Simulation summary

crystal; symmetry; system; theory; remark; result
In9O8; Fm-3m, #225; -; r2SCAN, for the best-conducting or the mean polarisation; above a zero of ε1 at 1.39 eV that is too damped to count; energy of the lowest plasmon for the best-conducting or the mean polarisation 5.62 eV
Nb3TeIBr3Cl3; Cm; -; r2SCAN+rVV10; -; formation energy -1.2 eV per atom
H24Ni7Sr8; Pm-3m, #221; -; r²SCAN; -; "shear modulus 42 GPa; Young's modulus 104 GPa"
HfNb12O29; I-4m2; wavelength: 633, thickness: 10; r2SCAN, from the optical spectrum; -; plasma energy of the free electrons 2.88 eV